Simulation summary

Compound & Symmetry & Theory & Remark & Energy of mixing from BaCu2Si and BaCu2Ge in the R-3m structure [meV/atom] \\
\hline
monoclinic Cu$_6$Ba$_3$Si$_2$Ge & C2/m & PBEsol+D3(BJ) & doubtful: it includes the strain energy of another functional's geometry & 0.683 \\